Task: estimate the ωB97X-D3(BJ) result for the reaction MoBr4(g) + SiHCl3(g) → Mo(SiCl3)Br3(g) + HBr(g).
Answer: length of the newly formed Mo–Si bond in the first product 2.43 Å, Mayer bond order between the newly bonded Mo and Si atoms in the first product 1.02, Hirshfeld atomic charge of molybdenum in product 1 0.41 e, d(H–Br) of the new bond in the second product 1.42 Å and Mayer bond order of the new H-Br bond in the second product 0.99

Task: estimate the ωB97X-D3(BJ) result for the gas-phase silylation MoH2(EtCp)2 + SiH4 → MoH(EtCp)2(SiH3) + H2.
Answer: length of the newly formed Mo–Si bond in the first product 2.48 Å, Mayer bond order between the newly bonded Mo and Si atoms in the first product 0.90, Hirshfeld atomic charge of molybdenum in product 1 0.32 e, internuclear distance R(H–H) of the bond created in the second product 0.76 Å and order of the new H–H bond in the second reaction product from Mayer analysis 1.00